Computed values

Formula, System, Functional, Remark, Frozen-atom removal energy (to take neutral Si far away with every atom frozen) [eV]
"bare Si(100), with buckled dimers (p(2×2))", "recoil ejection of Si from the surface, kick 50° from the outward normal at a random open azimuth to the Si atom, which has 3 Si-Si bonds to the surface and is outermost, 1.18 nm² cell at 0 K", RPBE on r²SCAN geometries, the same calculation in r2SCAN missed its lab check on differences between elements' cohesive energies, 5.76